DFT results

According to r2SCAN+U, FeRuF8 (C2/m) has an E_f of -2.21 eV atom⁻¹.
At the r2SCAN+U level, Na3Cr5O8 (R-3m) shows an E_f of -2.17 eV atom⁻¹.
At the DFT (PBE) level, CrU2N3 (Immm, no. 71) shows an E_f of -1.15 eV atom⁻¹.
At the DFT (r2SCAN) level, Mn8Ir9Ga2 (P4mm, no. 99) shows an E_f of -0.41 eV atom⁻¹.
According to DFT (r2SCAN), CeMgSi2Te6 (R3, no. 146) has an E_f of -0.66 eV atom⁻¹.
According to DFT (PBE), PrAlO3 (Pm-3m, no. 221) (no spin) has an E_f of -3.18 eV atom⁻¹.
At the DFT (r2SCAN) level, Cs2Pt3As4 (Fmmm) shows an E_f of -0.45 eV atom⁻¹.
At the hybrid DFT (HSE06) level, KMgH3 (Pm-3m, no. 221) shows an E_f of -0.30 eV atom⁻¹.
At the DFT (r2SCAN) level, Na2Si2S5 (Cmcm, no. 63) shows an E_f of -1.07 eV atom⁻¹.
According to DFT (r2SCAN), Eu5Nb4O16(AsO4) (C2/c, no. 15) has an E_f of -2.99 eV atom⁻¹.
According to DFT (r2SCAN), Ag3F8 (P-1, no. 2) has an E_f of -1.21 eV atom⁻¹.
According to r2SCAN+rVV10, Ba2TiSnS6 (P-3m1, no. 164) has an E_f of -1.60 eV atom⁻¹.
At the DFT (PBE) level, Ba2GeSe4 (P21/m) shows an E_f of -1.38 eV atom⁻¹.
At the r2SCAN+U level, Tl2CuMnCl6 (P4/mnc, no. 128) shows an E_f of -1.20 eV atom⁻¹.
According to r2SCANh, LiTlCl2 (I4/mcm, no. 140) has an E_f of -1.60 eV atom⁻¹.
According to hybrid DFT (HSE06), LiBeP (P4/nmm, no. 129) has an E_f of -0.66 eV atom⁻¹.
According to HSEsol, NaBaP (P-62m, no. 189) has an E_f of -0.91 eV atom⁻¹.
At the DFT (r2SCAN) level, ZrV2H6 (I4_1md, no. 109) shows an E_f of -0.34 eV atom⁻¹.
According to DFT (r2SCAN), Sm2Zn6As7 (P3m1, no. 156) has an E_f of -0.60 eV atom⁻¹.
At the DFT (PBE) level, La4N2Se3 (C2/m) shows an E_f of -1.84 eV atom⁻¹.
According to DFT (r2SCAN), CeIr4B4 (P4_2/n, no. 86) has an E_f of -0.63 eV atom⁻¹.
At the DFT (PBE) level, Na2Be5P4 (P-4m2) shows an E_f of -0.37 eV atom⁻¹.
At the r2SCAN+U level, cotunnite-type MnF2 (Pnma, no. 62) shows an E_f of -2.90 eV atom⁻¹. Experiment gives MnF2 (P42/mnm) a formation enthalpy of -190 kcal/mol (298 K).
According to DFT (r2SCAN), CaZnNH (P3m1, no. 156) has an E_f of -0.58 eV atom⁻¹.